Simulation summary

1. a-InGaZnO4 (low density, 5.24 g/cc), O atom (bonded to 2 In and 1 Zn at 1.94 to 2.19 Å), defect-free, quenched sample 8: r2SCAN meta-GGA (remark: such values missed their lab check; a learned potential made the glass) ¹⁷O C_Q 5.28 MHz, asymmetry parameter of the nuclear quadrupole interaction 0.70